Formula	System	Method	Remark	E_TS relative to the gas-phase reactant [eV]
reaction Rh(EtCp)(cod)* → Rh(cod)* + (EtCp)* on Rh(211) precovered with 11.2 H per nm²	1.78 nm² cell, cod: 1,5-cyclooctadiene	optB88-vdW//rev-vdW-DF2	the same calculation in rev-vdW-DF2 missed its lab check on clean surfaces' barriers	-2.03
bond-breaking step CH₃OH* → CH₃O* + H* on oxygen-precovered molybdenum (110), 10.7 O nm⁻²	1.12 nm² cell	RPBE//rev-vdW-DF2	the layer has a lower arrangement that the search missed; any barrier to entering the layer is left out	0.55
the reaction Ru(CH2CHCH2)2(cod)* → Ru(CH2CHCH2)2* + cod* on Ru(0001) precovered with 7.5 NH per nm²	1.59 nm² cell, cod: 1,5-cyclooctadiene	RPBE//rev-vdW-DF2	the layer has a lower arrangement that the search missed	2.50
reaction Ir(EtCp)(CO)2* → Ir(CO)2* + (EtCp)* on Ir(111) precovered with 5.6 CO per nm²	1.61 nm² cell	RPBE//rev-vdW-DF2	any barrier to entering the layer is left out	1.00